Formula, Symmetry, System, Theory, Remark, Result
amorphous 5:1:6 indium-gallium-zinc oxide, -, "In atom (with a share of the trapped electrons; neighbours O at 2.08, 2.16 and 2.19 Å; H at 2.24 Å; nearest metal Zn at 2.56 Å; 1.97 Å from the defect) at an O vacancy with one H 3.7 Å away (charge -1; as H on metal; the missing O was bonded to 2 In and 2 Zn; the metals nearest to the vacant site are Zn at 1.8 Å, In at 2.0 Å, Zn at 2.3 Å, In at 2.7 Å and In at 3.4 Å)", LAK on r2SCAN geometries, "such values missed their lab check, which had only other elements; a learned potential made the glass; it may ionize in a larger cell; metals trap two of the electrons, and in HSE06 such forms are almost never as stable as charge +1", indium-115 quadrupolar coupling C_Q 255 MHz; EFG asymmetry parameter η 0.87
"MeOH adsorbed on fluorinated bixbyite Y2O3(111), with 9.3 F per nm²", -, "coverage 0.52 per nm², intact", RPBE-D3//r2SCAN+rVV10, not checked against measurements; one of several forms of this termination, adsorption energy E_ads (negative = exothermic) -0.71 eV
"SiO₂ on the polar planes of SiC (4H polytype, model 4)", -, "regular C-C bond with added NH (charge 0; 0.1 Å into the 4H-SiC from the interface at the Si face (0001) of 4H-SiC; nearest its centre are N at 0.9 Å, C at 0.9 Å and H at 1.2 Å) in a stack", PBEsol on HSE06 geometries, "atoms' shifts narrowly missed their lab check; one small model of the interface; a bond of the stack has broken; the named bond stays whole, and another breaks", defect-induced initial-state C 1s core-level shift for one atom 0.9 Å from the defect center 0.94 eV; defect-induced initial-state C 1s core-level shift for one atom 1.5 Å from the defect center -0.09 eV; defect-induced initial-state C 1s core-level shift for one atom 2.2 Å from the defect center -0.08 eV; defect-induced initial-state C 1s core-level shift for one atom 2.3 Å from the defect center -0.08 eV; defect-induced initial-state Si 2p core-level shift for one atom 2.5 Å from the defect center 0.05 eV; defect-induced initial-state Si 2p core-level shift for one atom 2.6 Å from the defect center -0.01 eV
second transition state in the aqueous cleavage of the Ge-Ge bond of GeH(OH)2-GeH3 (a cluster model of germanium) by HF2⁻ with NH4⁺, -, "3 further explicit waters, etchant at 1 mol/L, its parts already together, associative path; at this point: Ge-Ge breaks", B3LYP-D4/C-PCM, -, length of the Ge–Ge bond to the leaving group 3.457 angstrom; modulus of the imaginary frequency ωi 75 1/cm
Si-Br bond cleavage in Si(SiH₃)₃-Br (cluster model of halogen-etched Si) by aqueous HF₂⁻, -, "4 further explicit waters, etchant at 1 mol/L, associative path", LC-ωPBE-D3(BJ)/SMD//B3LYP-D4, "this method missed its lab check; rough, as its top isn't a saddle", "overall free-energy barrier ΔG‡ (25 °C, largest climb from the reactants or any earlier minimum) 24.3 kJ mol⁻¹; common logarithm of the transition-state theory (TST) rate per bond per second in 1 molar etchant at 25 °C 8.5"
α-cristobalite SiO2(101) with 4.9 single silanols per nm², -, "band of the twist of CH2 bonded to C and N (2 modes per cell) at the reacting site after the step O-H* + SiMe3(NEt2) → O-SiMe2(NEt2)* + CH4, 1.6 nm² cell", rev-vdW-DF2, not checked against measurements; the product may have lower forms, IR intensity per cell from the dynamic dipole normal to the surface 14 km/mol
ZnInGaO₄, "R3m, rhombohedral", "magnesium substituting for indium, ordered model, charge -1", HSE06 (partly with r2SCAN force constants) + T-matrix, "not checked against measurements; the defect's scattering is probably a little low; a charged defect's resonance can depend on the cell's size; the real, disordered material conducts heat much less well", "lowest-lying phonon scattering resonance frequency, phase-shift derived, sharp or broad 4.1 THz"
amorphous oxide of In and Zn in the atomic ratio 1:1, -, "O atom (neighbours Zn at 1.95 Å (which has 4 O), Zn at 1.98 Å (4 O), In at 2.17 Å (5 O), In at 2.21 Å (6 O)), defect-free, quenched sample 7, 1 eV broadening, energy scale calibrated to ZnO's measured peak", r2SCAN with half a core hole, not checked against measurements; a learned potential made the glass, "O K-edge absorption cross section at the 1st of 3 peaks 0.96 Mb; O K-edge XANES peak height (absolute cross section, 2nd of 3 peaks) 1.13 Mb; absolute height of the 3rd of 3 oxygen K-edge absorption peaks 0.74 Mb"
zincblende InP, "F-43m, cubic", "sodium substituting for indium, net spin 1 μB at charge -1 and 0 μB at charge -2", HSE06, -, "mass-weighted atomic displacement between the relaxed -1 and -2 charge states 3.95 amu^½ Å; max. atomic displacement, -1/-2 0.36 angstrom"
pristine β-Ga₂O₃(010), -, "N atom (bonded to 2 C and Si, and to Ga of the surface; one of 2 alike) of intact adsorbed SiMe2(NMe2)2, coverage 0.73 per nm²", r2SCAN ΔSCF on r2SCAN+rVV10 geometries, "not checked against measurements; the surface is metastable, as it has a lower form; at best metastable, as a reacted form is lower", "nitrogen 1s core-level shift (CLS) vs. the N atom with 2 C and one Si as nearest neighbours in the free SiMe2(NMe2)2 molecule 2.38 eV; N 1s core-level shift in the initial-state approximation, referenced to N bonded to 2 C and Si in gaseous Me2Si(NMe2)2 3.79 eV; final-state (FS) component of the N 1s core-electron binding energy shift from N coordinated by 2 C and one Si in gas-phase bis(dimethylamino)dimethylsilane (BDMADMS) -1.41 eV"
otherwise clean Ge(001)-2×1, -, "reaction Si2H5* → SiH2* + SiH3* (decomposition of an adsorbed fragment; the group's SiH3 moves to a surface Ge atom that is bonded to its site, and its Si atom bonds to a surface Ge atom that is bonded to its site) at neighbouring atoms of two dimers in one row (Ge-Si2H5 and Ge-H), 2.56 nm² cell", r2SCAN+rVV10, "a state with two lone dangling bonds may have a lower, spin-polarized form", zero-point vibrational energy (ZPVE) correction to the reaction energy 0.01 eV
cubic diamond (C), -, "substitutional manganese atom, charge +1, spin 1, about C3v symmetry, nucleus: C with 4 C at 1.51 to 1.55 Å, 2.56 Å from the atom with the most spin, mean of 12 alike", HSE06, -, ¹³C isotropic hyperfine parameter a_iso 10.9 MHz; axial component b of the carbon-13 hyperfine tensor (A∥ = a + 2b) 1.71 MHz; site spin magnetisation (Voronoi-cell integration) 0.014 electrons; integrated s spin density inside the atomic PAW sphere 0.003 electrons; atomic p spin population ρp (PAW sphere) 0.009 electrons
N_O near the SiO₂/GaN polar-face interfaces, -, "6.0 Å into the amorphous SiO2 from interface 2, the N face, (000-1), of GaN against SiO2, at a site bonded to 2 Si", HSE06, one site in one model; a lower electronic state wasn't relaxed; includes a wider rearrangement of the stack; not converged with the cell's size; this method missed its lab check, "position of the vertical +3 → +2 level above the top of the valence band of GaN 2.35 eV; reorganization energy in the final charge state, q = +3 → +2 1.58 eV; ΔQ between the relaxed geometries of charge states +3 and +2 1.9 amu^½ Å"
regular gallium–oxygen bond near the interface of Al₂SiO₅ on GaN(0001), -, "0.1 Å into the amorphous Al2SiO5 from interface 1, the Ga face, (0001), of GaN against Al2SiO5, total charge 0, reaction: Ga-O + H2 → Ga-H + H-O", HSE06, one path at one site in one model; the products have a lower arrangement; not checked against measurements, formation energy of the final state from the neutral site and gas-phase H₂ 1.82 eV
reaction Co(CO)3(NO)(g) + 3/2 O2(g) → Co(s) + 3 CO2(g) + NO(g), -, -, optB88-vdW//rev-vdW-DF2, "this method missed its lab check, putting depositions too far uphill", "reaction energy (electronic) -5.68 eV; free energy of reaction, ΔGr, at 200 °C and a partial pressure of 1 bar for each gas -6.34 eV; free energy of reaction, ΔGr, at 300 °C and a partial pressure of 1 bar for each gas -6.48 eV; free energy of reaction, ΔGr, at 400 °C and a partial pressure of 1 bar for each gas -6.62 eV"
(-111)-oriented monoclinic HfO₂ with a bare surface, -, "band of the symmetric Hf-F stretch of F bonded to two Hf (mixed with the Hf-F stretch of F bonded to Hf and Mo; one mode per cell) at the reacting site after the step MoF6 → MoF5* + F*, 1.3 nm² cell", r2SCAN+rVV10, "other bonds also changed, which the equation doesn't show; the product may have lower forms; less sure, as it couples to atoms that were held", weight of the assigned motion in the band 49 %
NO adsorbed on Si(111)-(1×1)-Cl with monolayer Cl termination of the top Si atoms, -, "coverage 0.87 per nm², intact", r2SCAN+rVV10, "the gap nearly closes, so it's sensitive to the cell and method; at best metastable, as a reacted form is lower in r2SCAN+rVV10", minimum non-bonding separation of adsorbate N from surface Cl 3.29 angstrom; largest change in d(N–O) from the free to the adsorbed molecule 0.000 angstrom
W, "Im-3m, cubic", "step along the [0-11] direction, of the type produced by an offcut toward (100), on the (211)-oriented surface, unreconstructed, one layer high, from the vicinal (311) surface with terraces 7.3 Å wide", PBEsol, -, "E_step(unrelaxed) − E_step(relaxed) per step period 58 meV; number of missing neighbors within 3.28 Å per step period, in excess of those of the terraces 0.67; step-edge repeat length 4.46 angstrom; height of the surface step 1.29 angstrom"
alpha-Al2O3, R-3c, "Ca on Al's site next to Zr on Al's site, charge +2, spin 1, about C1 symmetry", r2SCAN on HSE06 geometries, -, combined contribution of all aluminum atoms to the net spin magnetisation -0.03 electrons; combined contribution of all calcium atoms to the net spin magnetisation 0.03 electrons; combined contribution of all oxygen atoms to the net spin magnetisation 2.00 electrons; combined contribution of all zirconium atoms to the net spin magnetisation 0.00 electrons
ferroelectric o-phase (Pca21) Hf₀.₅Zr₀.₅O₂ (001) layer between two grounded Ti-terminated TiN (111) contacts, -, "8 cation planes thick, ordered alloy, rock-salt TiN strained to fit the film, abrupt single-domain model, polarization counted from cubic fluorite, polarized from bottom to top, with one added H atom between cation planes 3 and 4 from the bottom, one per 79 Å², neutral cell", LDA on r2SCAN+rVV10 geometries, not checked against measurements; the film became distorted at an interface, "formation energy of the added H, relative to H₂ at 0 K, uncorrected 1.57 eV"
MgAl2O4 spinel, Fd-3m, Ti on Mg's site, r2SCAN with HSE06 band edges, a further charge may be stable; this method missed its lab check, upper limit of the stable charge-state range 2 e; lower end of the stable charge-state range 0.00 e
reaction Rh(cod)Cp(g) + 5/18 (CH3)3CNH2(g) → Rh(s) + cod(g) + 35/18 CH3CCH(g) + 5/18 HCN(g), -, "cod: 1,5-cyclooctadiene", optB88-vdW//rev-vdW-DF2, "this method missed its lab check, putting depositions too far uphill", "reaction energy (electronic) 3.61 eV; free energy of reaction, ΔGr, at 200 °C and a partial pressure of 1 bar for each gas 1.58 eV; free energy of reaction, ΔGr, at 300 °C and a partial pressure of 1 bar for each gas 1.19 eV; free energy of reaction, ΔGr, at 400 °C and a partial pressure of 1 bar for each gas 0.81 eV"
an O vacancy near the interface of amorphous HfO2 on amorphous SiO2, -, 2.0 Å into the amorphous HfO2 from interface 1, HISS, one site in one model; a metastable level in HSE06; a nearby site is lower; a lower state of another sort isn't counted; the same calculation in HSE06 missed its lab check, (+1/0) charge transition level above the VBM of amorphous HfO₂ 4.38 eV
NO adsorbed on Ru(0001) precovered with trimethylenemethane at 2.9 per nm², -, "1.02 nm² cell, tmm: trimethylenemethane", rev-vdW-DF2, -, nearest-neighbour N_ads–Ru_surf distance 2.01 angstrom; N-O bond length of the adsorbed species 1.25 angstrom